Relaxed structures from a DFT study of Ge on In's site at the P core of the 30° Shockley partial in InP (F-43m)

They can include metastable forms and reference structures, such as a clean host or a free molecule. Learned potentials proposed many of the starting structures, and made any amorphous part.

The defect in the dipole's cell (GeIn287P288, net moment 1 μB), relaxed in r2SCAN:
576
Lattice="22.3452 -20.4671 0.9988 21.172 20.4671 -0.9253 0 0 16.707" pbc="T T T"
P 13.008 9.787 -0.409
In 27.566 7.244 -0.256
P 27.552 9.815 -0.255
In 15.436 10.631 -0.277
In 29.959 10.666 -0.342
P 17.893 6.381 -0.231
P 25.159 6.39 -0.197
In 20.311 7.225 -0.194
P 20.291 9.783 -0.207
In 22.704 10.633 -0.201
P 15.471 13.193 -0.249
P 22.719 13.19 -0.158
In 17.896 14.044 -0.17
In 25.124 14.05 -0.192
In 25.224 3.829 -0.138
P 17.966 16.602 -0.073
P 25.148 16.602 -0.103
In 15.796 0.41 0.019
In 22.942 0.419 0.018
In 20.39 17.471 -0.049
P 13.446 -0.488 0.076
In 27.996 -2.982 0.232
In 13.511 -3.036 0.277
P 32.976 -3.742 0.367
Ge 11.167 -6.47 0.501
In 32.95 -6.323 0.482
P 11.165 -4.14 0.502
P 8.91 -7.216 0.615
In 6.361 -2.964 0.762
In 35.416 -2.927 0.85
P 6.464 -0.419 0.941
In 4.115 0.455 1.01
P 42.959 -0.438 1.109
In 40.566 0.426 1.173
P 35.619 -0.393 1.283
P 4.415 2.998 1.254
In 6.877 3.8 1.32
P 6.929 6.368 1.425
In 35.925 3.887 1.522
P 35.969 6.442 1.563
In 9.364 7.196 1.61
P 11.881 2.896 1.716
P 33.521 3.128 1.69
In 31.145 7.279 1.703
P 31.127 9.831 1.739
In 11.796 10.67 1.661
P 9.921 -0.682 1.765
In 14.285 3.809 1.835
P 14.242 6.372 1.758
P 28.762 6.389 1.827
In 16.665 7.223 1.846
P 16.656 9.783 1.821
In 26.321 10.629 1.84
P 19.181 2.976 1.947
In 28.825 3.825 1.886
P 21.528 6.378 1.9
In 23.939 7.225 1.891
P 23.914 9.782 1.882
In 19.076 10.633 1.879
P 19.1 13.192 1.921
P 26.35 13.183 1.864
In 21.515 14.048 1.938
P 31.263 -0.455 1.977
P 26.426 2.97 1.954
In 21.594 3.822 1.964
P 21.57 16.605 2.035
In 23.98 17.477 2.008
P 24.175 -0.442 2.103
In 12.185 0.366 2.125
In 19.335 0.427 2.12
In 26.575 0.414 2.067
P 16.933 -0.424 2.164
P 19.53 -17.481 2.302
In 21.938 -16.62 2.256
P 22.007 -14.06 2.339
In 24.425 -13.212 2.344
In 21.992 -6.391 2.337
P 21.925 -3.837 2.255
In 17.091 -2.971 2.286
In 24.34 -2.993 2.265
In 33.507 0.66 2.333
In 17.203 -13.195 2.4
P 24.445 -10.652 2.372
P 17.204 -10.638 2.428
In 19.613 -9.793 2.375
In 26.869 -9.811 2.417
P 26.855 -7.251 2.382
P 19.576 -7.237 2.354
In 14.731 -6.374 2.404
P 14.687 -3.83 2.391
P 29.232 -3.841 2.353
In 31.652 -2.953 2.392
In 12.352 -9.802 2.524
P 12.272 -7.207 2.457
In 29.278 -6.399 2.457
P 31.729 -10.692 2.558
P 34.165 -7.22 2.598
In 9.937 -3.09 2.553
In 7.576 -6.412 2.73
In 36.6 -6.399 2.827
P 7.541 -3.884 2.807
P 36.659 -3.838 2.921
In 39.106 -3.007 3.022
In 7.9 0.371 2.97
P 2.976 -0.433 3.108
P 39.368 -0.457 3.243
In 0.589 0.436 3.166
In 36.977 0.375 3.354
P 8.126 2.918 3.41
P 37.097 2.962 3.575
In 10.578 3.716 3.737
P 10.586 6.305 3.723
In 34.764 7.295 3.653
In 32.379 3.987 3.805
P 32.344 6.519 3.796
In 13 7.209 3.827
P 13.008 9.785 3.769
In 29.919 10.645 3.843
P 17.889 6.375 3.947
In 27.553 7.23 3.919
P 27.521 9.786 3.922
In 15.433 10.636 3.899
P 15.46 13.201 3.928
P 15.525 2.97 3.962
P 30.035 2.968 3.961
In 17.95 3.818 4.02
In 25.215 3.819 4.035
P 25.149 6.376 3.977
In 20.308 7.223 3.983
P 20.292 9.781 3.968
In 22.705 10.634 3.974
P 22.734 13.193 4.01
In 17.885 14.044 4.011
In 25.146 14.051 3.973
In 30.122 0.386 4.104
P 22.813 2.968 4.058
P 17.945 16.602 4.117
P 25.179 16.609 4.073
In 20.365 17.468 4.132
P 27.732 -0.453 4.192
P 20.576 -0.438 4.193
In 15.663 0.425 4.226
In 22.971 0.416 4.18
P 23.131 -17.472 4.343
In 25.555 -16.614 4.345
In 20.713 -2.989 4.336
P 13.234 -0.432 4.346
In 18.317 -16.628 4.4
P 25.63 -14.055 4.437
In 20.798 -13.21 4.432
P 23.203 -7.244 4.432
In 18.348 -6.391 4.431
P 18.307 -3.839 4.365
P 25.562 -3.849 4.372
In 27.983 -2.996 4.415
P 18.388 -14.064 4.476
In 28.061 -13.218 4.5
P 28.093 -10.653 4.516
P 20.811 -10.648 4.463
In 15.994 -9.793 4.517
In 23.228 -9.802 4.456
P 15.929 -7.241 4.487
In 25.625 -6.405 4.459
P 32.989 -3.73 4.541
In 13.478 -2.972 4.478
P 13.58 -10.614 4.595
In 30.521 -9.801 4.625
P 30.533 -7.226 4.565
In 11.1 -6.357 4.661
In 32.954 -6.315 4.657
P 11.075 -3.794 4.716
P 8.736 -7.271 4.808
In 6.414 -2.995 4.941
In 35.456 -2.969 5.022
P 6.661 -0.443 5.08
In 33.592 0.654 5.131
In 4.247 0.434 5.172
P 42.882 -0.439 5.299
In 40.492 0.43 5.377
P 4.436 2.988 5.425
P 35.838 -0.469 5.487
In 6.881 3.818 5.478
P 6.931 6.381 5.593
In 35.947 3.908 5.674
P 35.967 6.463 5.732
In 9.366 7.203 5.78
In 11.797 10.673 5.836
P 11.837 2.888 5.916
P 33.564 3.107 5.862
P 14.23 6.359 5.939
In 31.136 7.29 5.904
P 31.127 9.833 5.918
In 14.27 3.792 6.024
In 28.812 3.825 6.029
P 28.755 6.386 6.001
In 16.657 7.216 6.022
P 16.652 9.778 5.994
In 26.309 10.618 6.02
P 19.191 2.976 6.12
P 26.416 2.966 6.127
In 21.602 3.821 6.139
P 21.527 6.376 6.076
In 23.937 7.219 6.066
P 23.903 9.775 6.06
In 19.074 10.627 6.054
P 19.103 13.186 6.091
P 26.303 13.172 6.063
In 21.519 14.044 6.106
P 31.468 -0.382 6.179
P 21.569 16.602 6.201
In 23.976 17.478 6.173
P 16.978 -0.435 6.268
P 24.148 -0.449 6.292
In 19.369 0.427 6.259
In 26.538 0.411 6.266
In 21.922 -16.615 6.435
P 21.92 -3.841 6.438
In 17.107 -2.983 6.448
In 24.335 -2.999 6.445
P 19.51 -17.477 6.481
P 21.999 -14.055 6.517
In 24.416 -13.201 6.522
P 24.444 -10.642 6.549
P 19.558 -7.235 6.526
In 21.978 -6.395 6.511
P 14.717 -3.858 6.526
P 29.257 -3.817 6.526
In 12.093 0.399 6.528
In 17.203 -13.185 6.573
P 17.193 -10.629 6.604
In 19.605 -9.79 6.552
In 26.87 -9.801 6.595
P 26.862 -7.239 6.56
In 14.754 -6.407 6.601
In 29.288 -6.381 6.633
In 31.681 -2.908 6.567
P 31.73 -10.688 6.732
In 12.371 -9.829 6.706
P 12.36 -7.284 6.681
P 34.164 -7.219 6.775
In 7.528 -6.45 6.918
In 9.924 -3.101 6.926
In 36.599 -6.402 7.017
P 7.529 -3.909 7.017
P 36.646 -3.844 7.128
In 39.083 -2.989 7.211
P 2.978 -0.429 7.225
In 0.59 0.438 7.299
In 7.663 0.443 7.271
P 39.304 -0.435 7.466
In 36.913 0.465 7.607
P 8.088 2.962 7.595
P 9.926 -0.629 7.74
P 37.09 3.025 7.763
In 34.758 7.28 7.843
In 10.561 3.742 7.938
P 10.576 6.322 7.902
P 13.009 9.79 7.945
In 32.362 3.898 7.954
P 32.351 6.453 7.963
In 12.997 7.216 8.006
In 29.905 10.637 8.016
P 15.557 2.977 8.133
P 29.996 2.997 8.128
P 17.896 6.389 8.122
In 27.547 7.213 8.098
P 20.287 9.783 8.146
P 27.513 9.771 8.099
In 15.438 10.632 8.077
P 15.474 13.194 8.105
In 30.175 0.448 8.21
P 22.813 2.966 8.239
In 17.97 3.837 8.191
In 25.218 3.815 8.215
P 25.142 6.371 8.156
In 20.314 7.228 8.159
In 22.699 10.629 8.152
P 22.705 13.185 8.195
In 17.899 14.043 8.184
In 25.108 14.038 8.162
P 27.781 -0.438 8.34
P 17.962 16.601 8.281
P 25.132 16.591 8.251
In 20.384 17.469 8.307
P 20.547 -0.434 8.379
In 15.861 0.444 8.368
In 22.948 0.413 8.369
P 23.132 -17.472 8.51
In 25.557 -16.612 8.509
P 18.3 -3.835 8.548
P 25.572 -3.841 8.547
In 20.706 -2.984 8.516
P 13.524 -0.48 8.45
In 18.325 -16.613 8.586
P 25.63 -14.054 8.606
In 20.796 -13.202 8.612
P 20.808 -10.641 8.64
In 23.226 -9.797 8.635
P 23.198 -7.239 8.608
In 18.358 -6.39 8.623
In 25.624 -6.399 8.634
In 13.553 -3.029 8.634
In 27.993 -2.984 8.584
P 18.385 -14.05 8.656
In 28.061 -13.221 8.674
P 28.091 -10.655 8.693
In 15.983 -9.795 8.704
P 15.949 -7.24 8.695
P 30.529 -7.228 8.742
P 32.975 -3.74 8.721
P 13.572 -10.629 8.803
In 30.519 -9.802 8.801
In 11.179 -6.565 8.842
In 32.95 -6.321 8.835
P 11.235 -4.053 8.848
P 8.744 -7.29 8.979
In 6.347 -3.003 9.111
In 35.416 -2.925 9.203
P 6.392 -0.445 9.273
In 4.057 0.469 9.37
P 42.946 -0.44 9.471
In 40.556 0.428 9.53
P 35.619 -0.391 9.636
P 4.407 3.005 9.608
In 6.863 3.83 9.675
P 6.923 6.388 9.78
In 35.921 3.9 9.88
P 35.958 6.457 9.927
P 9.982 -0.637 9.988
P 33.52 3.129 10.045
In 9.362 7.207 9.967
In 11.798 10.673 10.015
P 11.896 2.925 10.063
P 14.248 6.385 10.112
In 31.142 7.279 10.056
P 31.13 9.826 10.084
In 14.307 3.827 10.191
In 28.824 3.82 10.241
P 28.76 6.381 10.18
In 16.672 7.231 10.202
In 23.937 7.223 10.245
P 16.659 9.789 10.176
P 23.906 9.78 10.237
In 19.079 10.635 10.235
In 26.312 10.626 10.192
P 26.314 13.182 10.235
P 31.263 -0.453 10.332
P 19.189 2.978 10.3
P 26.425 2.966 10.309
In 21.6 3.823 10.317
P 21.527 6.379 10.254
P 19.104 13.194 10.278
In 21.521 14.046 10.3
In 26.574 0.411 10.422
P 21.567 16.603 10.391
In 23.976 17.471 10.365
P 16.97 -0.427 10.506
P 24.174 -0.444 10.459
In 12.26 0.412 10.455
In 19.363 0.429 10.47
In 21.932 -16.616 10.61
P 21.925 -3.838 10.612
In 17.111 -2.978 10.638
In 24.34 -2.995 10.62
P 19.524 -17.478 10.655
P 22.002 -14.057 10.691
In 24.42 -13.209 10.7
P 24.442 -10.649 10.725
In 19.603 -9.79 10.732
P 19.562 -7.235 10.718
P 26.851 -7.249 10.735
In 21.981 -6.393 10.694
P 14.721 -3.854 10.74
P 29.23 -3.84 10.707
In 31.651 -2.952 10.746
In 33.507 0.661 10.687
In 17.195 -13.187 10.757
P 17.191 -10.631 10.787
In 26.866 -9.809 10.772
In 14.751 -6.405 10.798
In 29.276 -6.398 10.81
In 9.968 -3.101 10.827
P 31.729 -10.684 10.911
In 12.371 -9.823 10.923
P 12.358 -7.276 10.986
P 34.166 -7.217 10.951
In 7.537 -6.429 11.069
P 7.566 -3.884 11.145
In 36.602 -6.397 11.18
In 7.834 0.424 11.196
P 36.658 -3.837 11.274
In 39.105 -3.007 11.377
P 2.963 -0.438 11.473
In 0.578 0.437 11.526
P 39.366 -0.457 11.602
In 36.976 0.376 11.709
P 8.144 2.928 11.743
P 37.096 2.963 11.926
In 34.763 7.297 12.036
In 10.605 3.728 12.101
P 10.588 6.313 12.074
P 32.343 6.517 12.15
P 13.01 9.789 12.123
In 32.379 3.986 12.16
In 13.004 7.214 12.184
In 29.918 10.649 12.177
P 15.538 2.976 12.314
P 30.034 2.969 12.318
P 17.895 6.381 12.302
P 25.15 6.378 12.331
In 20.313 7.227 12.338
In 27.554 7.231 12.269
P 20.296 9.786 12.324
P 27.522 9.788 12.272
In 15.435 10.639 12.254
In 22.71 10.638 12.332
P 15.461 13.203 12.282
P 22.813 2.97 12.414
In 17.96 3.824 12.373
In 25.215 3.82 12.389
P 22.741 13.197 12.378
In 17.887 14.044 12.367
In 25.155 14.055 12.351
P 25.193 16.614 12.424
P 27.731 -0.452 12.549
In 22.973 0.417 12.538
In 30.121 0.387 12.459
P 17.947 16.602 12.471
In 20.368 17.468 12.489
P 13.289 -0.44 12.639
P 20.578 -0.437 12.556
In 15.702 0.431 12.555
P 23.129 -17.472 12.695
In 25.553 -16.612 12.704
P 18.311 -3.839 12.728
P 25.562 -3.848 12.728
In 20.716 -2.988 12.695
In 18.316 -16.627 12.754
P 18.387 -14.063 12.829
P 25.629 -14.054 12.791
In 20.797 -13.209 12.787
P 20.811 -10.648 12.815
In 23.227 -9.801 12.811
P 23.203 -7.243 12.786
In 18.351 -6.39 12.812
In 25.626 -6.404 12.814
In 13.49 -2.983 12.797
In 27.982 -2.996 12.77
In 28.059 -13.216 12.864
P 28.092 -10.651 12.872
In 15.993 -9.792 12.889
P 15.932 -7.24 12.899
P 30.532 -7.225 12.918
P 32.989 -3.73 12.895
P 13.579 -10.612 13.011
In 30.521 -9.799 12.982
In 11.104 -6.357 13.047
In 32.954 -6.314 13.01
P 11.083 -3.794 13.017
P 8.736 -7.267 13.148
In 6.43 -2.987 13.27
In 35.456 -2.97 13.375
P 6.719 -0.436 13.374
In 4.286 0.429 13.505
In 33.591 0.653 13.486
P 42.884 -0.441 13.661
In 40.494 0.429 13.734
P 35.837 -0.47 13.841
P 4.448 2.984 13.773
In 6.897 3.797 13.839
P 6.938 6.366 13.945
In 35.951 3.896 14.031
P 35.977 6.448 14.095
In 9.37 7.198 14.139
P 33.564 3.106 14.217
In 11.796 10.672 14.191
P 11.857 2.888 14.256
P 14.237 6.362 14.293
In 31.138 7.287 14.256
P 16.656 9.782 14.349
P 31.122 9.836 14.26
In 14.276 3.794 14.378
In 28.812 3.83 14.384
P 21.532 6.379 14.431
P 28.755 6.393 14.354
In 16.66 7.22 14.377
In 23.943 7.225 14.421
P 23.916 9.782 14.416
In 19.077 10.63 14.409
In 26.322 10.628 14.372
P 19.106 13.189 14.448
P 26.352 13.181 14.436
P 31.468 -0.383 14.534
P 19.19 2.977 14.477
P 26.417 2.971 14.482
In 21.602 3.823 14.495
In 21.521 14.049 14.466
In 23.992 17.484 14.524
P 16.964 -0.432 14.629
In 19.358 0.427 14.619
In 26.537 0.415 14.623
P 21.581 16.606 14.555
P 24.147 -0.445 14.651
P 19.512 -17.478 14.833
In 21.924 -16.617 14.79
P 21.921 -3.838 14.797
In 17.098 -2.979 14.801
In 24.336 -2.995 14.802
In 12.045 0.358 14.752
P 22.001 -14.057 14.869
In 17.21 -13.19 14.931
In 24.418 -13.202 14.878
P 24.446 -10.643 14.902
In 19.614 -9.792 14.91
P 19.576 -7.236 14.891
P 26.864 -7.24 14.913
In 21.991 -6.392 14.87
P 14.697 -3.844 14.88
P 29.258 -3.817 14.88
In 31.681 -2.909 14.922
P 17.204 -10.635 14.964
In 26.872 -9.802 14.952
In 14.732 -6.383 14.997
In 29.29 -6.381 14.987
P 31.731 -10.691 15.086
In 12.349 -9.801 15.107
P 34.163 -7.219 15.128
P 12.266 -7.21 15.219
In 9.923 -3.092 15.203
In 7.576 -6.418 15.258
In 36.597 -6.402 15.371
P 7.528 -3.89 15.364
P 36.647 -3.844 15.482
In 39.085 -2.992 15.565
P 3.016 -0.425 15.568
In 0.62 0.436 15.648
In 7.752 0.391 15.599
P 39.307 -0.439 15.821
P 10.018 -0.669 15.945
P 8.107 2.931 15.945
In 36.916 0.455 15.962
P 37.097 3.013 16.117
In 34.762 7.269 16.196
In 10.572 3.72 16.284
In 32.364 3.898 16.308
P 10.581 6.308 16.255
P 32.352 6.456 16.316
In 12.997 7.212 16.358
P 15.543 2.956 16.49
P 29.997 3 16.481
In 17.953 3.825 16.546
In 30.176 0.45 16.563
P 22.817 2.975 16.594
P 20.537 -0.428 16.74
P 27.783 -0.436 16.694
P 23.142 -17.473 16.861
In 18.33 -16.62 16.939
In 25.568 -16.619 16.863
P 18.289 -3.828 16.905
P 25.575 -3.84 16.902
In 20.7 -2.98 16.871
P 18.394 -14.058 17.009
P 25.635 -14.06 16.958
In 20.803 -13.206 16.966
In 28.069 -13.233 17.029
P 28.094 -10.664 17.046
P 20.819 -10.647 16.993
In 23.234 -9.798 16.989
P 23.211 -7.24 16.962
In 18.37 -6.381 16.976
In 25.632 -6.397 16.989
In 15.997 -9.798 17.058
P 15.959 -7.241 17.05
P 30.529 -7.231 17.096
P 13.586 -10.636 17.156
In 30.52 -9.806 17.156
